wurtzite ZnO, Li interstitial defect, q = +1 by HSE06 -> d(Li–O) for the 4th–6th nearest O atoms 2.63 Å, k_stretch(Li–O) for the 4th–6th nearest O -1.0 eV/Å²
triply charged cation [Cr(C2H3N3)(H2O)5]³⁺ in water, octahedral, quartet, ligand bound by 1 ring N, protonated at ring N; ligand, in any protonation state: 1,2,4-triazole by ωB97M-V/SMD//B3LYP-D4 with no outer waters -> IAO partial charge of Cr 1.59 e, intrinsic atomic orbital charge on the 1,2,4-triazole ligand 0.30 e, average IAO charge per water ligand 0.22 e, q_IAO(most positive H) 0.456 e, net spin population (α − β) on Cr 2.96
Al(111) with 3.6×10¹⁴ cm⁻² I adsorbed on the terrace, etch step *AlI + *I → AlI2(g) (the Al is an adatom, and takes I from the terrace), 1.10 nm^2 surface supercell by rev-vdW-DF2//r2SCAN+rVV10 (remark: not checked against measurements; another form of the site takes a further ligand with no barrier; the saddle may be that of another motion) -> kinetic barrier 0.03 eV
clean TiN(100) vs. amorphous Si3N4 (4.3 NH2/nm², 4.3 NH/nm²), initial uptake of RuO4 after the inhibitor butanethiol (100 Pa; a full layer wherever it stays), gas-phase precursor at a pressure of 10 Pa by transition-state theory on rev-vdW-DF2//r2SCAN+rVV10 (no better than guessing on published processes) (remark: this method missed its lab check on sticking probabilities; first steps on ideal surfaces, not a film's selectivity; one patch of a glass that a learned potential made; the slab has a lower form; this approach missed its lab check on selectivity; uptake on TiN(100) is rough) -> log10 of the uptake rate on TiN(100) over that on Si3N4 at 150 °C -5.4, log10 of the uptake rate on TiN(100) over that on Si3N4 at 250 °C -3.7
an extra Rh atom in amorphous Al2O3, charge +2, Fermi level at mid-gap, mean over cells' lowest sites by DD-PBE0 on r2SCAN geometries (remark: not checked against measurements; a learned potential made the glass) -> dissolution energy with respect to a free Rh atom -1.94 eV
a regular Si-Si bond near the interface of SiO2 on Si(001), 0.2 Å into the amorphous SiO2 from interface 2, total charge 0, reaction: Si-Si + HF → Si-F + H-Si by r2SCAN + transition-state theory with a kT/h prefactor (remark: one path at one site in one model; not checked against measurements) -> base-10 logarithm of the zero-point-corrected forward rate in s⁻¹ at 125 °C 3.9, base-10 logarithm of the zero-point-corrected forward rate in s⁻¹ at 400 °C 7.8, log10 k_r (s⁻¹, ZPE-corrected, T = 125 °C) -12.6, log10 k_r (s⁻¹, ZPE-corrected, T = 400 °C) -1.9
zinc blende BN, B monovacancy, charge state 0, total spin 3/2, approximate point group Td (-43m) by r2SCAN on HSE06 geometries -> sum of B atomic spin populations -0.07 electrons, sum of N atomic spin populations 3.07 electrons
L12 NbZn3 by r2SCAN (remark: not checked against measurements) -> open Fermi surface sheets as a percentage of total Fermi surface area 67 %, closed hole pocket share of the Fermi surface area 20 %, fraction of the total Fermi surface area in closed electron pockets 14 %